## NbF5 (niobium pentafluoride) in C2/m
rev-vdW-DF2 results
remark: has imaginary modes
shortest F-F distance: 2.634 Å
shortest F-Nb distance: 1.842 Å

## rutile zinc fluoride in P42/mnm
rev-vdW-DF2 results
shortest F-F distance: 2.638 Å
shortest F-Zn distance: 2.038 Å
shortest Zn-Zn distance: 3.165 Å